Computed values

1. Sb4Se3Te3, atomically thin sheet, biaxial strain ε∥ = +1.5%: LAK hole mass (harmonic mean over directions) 0.760 m_e
2. GeSi5N8 in Pm, uniaxial [010] strain of +2%: DFT (PBEsol) hole mass (harmonic mean over directions) 1.026 m_e, uniaxial stress, positive in tension 8.939 GPa
3. SnCaF6 in R-3: revPBE (remark: doubtful) hole mass (harmonic mean over directions) 6.636 m_e
4. In2GaAl3N6 in Cm: LAK (remark: doubtful) hole mass (harmonic mean over directions) 1.181 m_e
5. HfZrO4 in Pmn21, at 20 GPa: SCAN hole mass (harmonic mean over directions) 2.292 m_e
6. chalcopyrite-type zinc germanium diphosphide, uniaxial [001] strain of +0.5%: DFT (PBEsol) hole mass (harmonic mean over directions) 0.220 m_e, energy relative to the unstrained cell 0.132 meV/atom, uniaxial stress, positive in tension 0.464 GPa; vs experimental value: unstrained ZnGeP2 (I-42d): hole mass = 0.5 m_e (260 to 430 K, transport)
7. Ca2TiSnO6 in P4/mmm: WC (remark: doubtful) hole mass (harmonic mean over directions) 1.162 m_e
8. AlYScN3 in P3m1: DFT (PBEsol) hole mass (harmonic mean over directions) 2.017 m_e, elastic constant C11 209.3 GPa, elastic constant C12 101.7 GPa, elastic constant C13 94.57 GPa, elastic constant C33 284.6 GPa